DFT results

formula	case	functional	remark	infrared intensity (per cell, summed over both in-plane directions) [km/mol]
(101) surface of α-cristobalite SiO$_{2}$ with 4.9 Q³ silanols/nm²	band of the C-H stretch of CH2 bonded to C and N (the higher in wavenumber of 2 such; 7 modes per cell) at the reacting site after the step O-H* + Hf(NEt2)4 → O-Hf(NEt2)3* + HNEt2, cell area 1.6 nm²	DFT (PBEsol)	not checked against measurements; the product may have lower forms; rough, from few k-points	250